Q: What does r2SCAN give for a neutral missing gold atom (VAu) in Au3Ga6Sr2 in P31m (33-atom cell)?
A: The mean outward shift of the defect site's first shell of neighbours is -0.143 Å and the largest shift of a host atom is 0.453 Å.

Q: What does r2SCAN give for a neutral missing scandium atom (VSc) in Ni4PdSc in F-43m (24-atom cell)?
A: The mean outward shift of the defect site's first shell of neighbours is -0.021 Å and the largest shift of a host atom is 0.021 Å.

Q: What does r2SCAN give for a neutral missing arsenic atom (VAs) (site 3 of 4) in AsIn2P in Cm (32-atom cell)?
A: The mean outward shift of the defect site's first shell of neighbours is -0.226 Å and the largest shift of a host atom is 0.689 Å.

Q: What does r2SCAN give for a neutral Ga-on-Sb antisite (site 3 of 8) in GaAl7Sb8 in Cm (32-atom cell)?
A: The mean outward shift of the defect site's first shell of neighbours is -0.139 Å and the largest shift of a host atom is 0.167 Å.

Q: What does r2SCAN give for a neutral missing antimony atom (VSb) (2-fold site) in CsRbS4Sb2 in C2 (32-atom cell)?
A: The mean outward shift of the defect site's first shell of neighbours is 1.209 Å and the largest shift of a host atom is 2.821 Å.

Q: What does r2SCAN give for neutral tin on the rhodium site (SnRh) (site 3 of 3) in Rh4Sn5 in Fmmm (36-atom cell)?
A: The mean outward shift of the defect site's first shell of neighbours is 0.101 Å and the largest shift of a host atom is 0.250 Å.

Q: What does r2SCAN give for a neutral missing zinc atom (VZn) in Co3Zn in P-6m2 (36-atom cell)?
A: The mean outward shift of the defect site's first shell of neighbours is -0.043 Å and the largest shift of a host atom is 0.064 Å.

Q: What does r2SCAN give for a neutral missing gallium atom (VGa) (site 6 of 6) in Ga6NP5 in P3m1 (48-atom cell)?
A: The mean outward shift of the defect site's first shell of neighbours is -0.171 Å and the largest shift of a host atom is 0.202 Å.

Task: estimate the r2SCAN result for neutral magnesium on the aluminum site (MgAl) (8-fold site) in Al2InMgSr in Imm2 (25-atom cell).
Answer: mean outward shift of the defect site's first shell of neighbours 0.026 Å and largest shift of a host atom 0.078 Å

Q: What does r2SCAN give for neutral platinum on the magnesium site (PtMg) in MgPt6Ti in P4/mmm (32-atom cell)?
A: The mean outward shift of the defect site's first shell of neighbours is 0.003 Å and the largest shift of a host atom is 0.032 Å.

Task: estimate the r2SCAN result for a neutral missing vanadium atom (Va_V) in AuNiV2 in P4/mmm (32-atom cell).
Answer: mean outward shift of the defect site's first shell of neighbours 0.001 Å and largest shift of a host atom 0.072 Å

Q: What does r2SCAN give for neutral lithium on the niobium site (LiNb) in Ba3LiNb2O9 in P-3m1 (30-atom cell)?
A: The mean outward shift of the defect site's first shell of neighbours is 0.106 Å and the largest shift of a host atom is 0.209 Å.

Task: estimate the r2SCAN result for a neutral missing lanthanum atom (VLa) (next to 8 Si and 4 Zn) in LaSiZn in I-4m2 (30-atom cell).
Answer: mean outward shift of the defect site's first shell of neighbours 0.031 Å and largest shift of a host atom 0.078 Å

Task: estimate the r2SCAN result for a neutral missing yttrium atom (VY) (12-fold site) in GeY2 in P31m (27-atom cell).
Answer: mean outward shift of the defect site's first shell of neighbours -0.068 Å and largest shift of a host atom 0.376 Å

Q: What does r2SCAN give for a neutral lattice vacancy (VSr) in body-centered cubic strontium (32-atom cell)?
A: The mean outward shift of the defect site's first shell of neighbours is -0.178 Å and the largest shift of a host atom is 0.178 Å.

Q: What does r2SCAN give for a neutral missing indium atom (VIn) (site 2 of 2) in CaIn6Sn in P4/mmm (32-atom cell)?
A: The mean outward shift of the defect site's first shell of neighbours is -0.062 Å and the largest shift of a host atom is 0.235 Å.

Task: estimate the HSE06 result for a neutral Zn vacancy in HgZnSTe in I212121 (32-atom cell) (remark: doubtful: the result may have an error that comes from the set-up or the analysis).
Answer: mean outward shift of the defect site's first shell of neighbours 0.202 Å

Q: What does r2SCAN give for a neutral Bi vacancy in Ti6Bi2As in P31m (27-atom cell)?
A: The mean outward shift of the defect site's first shell of neighbours is -0.078 Å and the largest shift of a host atom is 0.271 Å.

Task: estimate the HSE06 result for a neutral missing sulfur atom (VS) (site 1 of 4) in Cd4HgS4Se in Cm (30-atom cell).
Answer: mean outward shift of the defect site's first shell of neighbours -0.245 Å and largest shift of a host atom 0.667 Å

Task: estimate the r2SCAN result for a neutral missing palladium atom (VPd) in Pd2Pt9Ti in P4/mmm (24-atom cell).
Answer: mean outward shift of the defect site's first shell of neighbours -0.043 Å and largest shift of a host atom 0.076 Å

Task: estimate the r2SCAN result for a neutral missing hafnium atom (VHf) (next to 12 Co, 1 Hf and 3 Nb) in Co8Hf3Nb in R3m (36-atom cell).
Answer: mean outward shift of the defect site's first shell of neighbours -0.084 Å and largest shift of a host atom 0.433 Å

Q: What does r2SCAN give for a neutral missing oxygen atom (VO) in OY3Zr in Pm-3m (40-atom cell)?
A: The mean outward shift of the defect site's first shell of neighbours is 0.112 Å and the largest shift of a host atom is 0.112 Å.

Q: What does r2SCAN give for a neutral Mo vacancy in V6MoFe in Pm-3 (32-atom cell)?
A: The mean outward shift of the defect site's first shell of neighbours is -0.018 Å and the largest shift of a host atom is 0.043 Å.

Task: estimate the r2SCAN result for a neutral Sb vacancy (site 1 of 3) in Sr2AgCu3Sb4 in P-4m2 (30-atom cell).
Answer: mean outward shift of the defect site's first shell of neighbours 0.115 Å and largest shift of a host atom 0.162 Å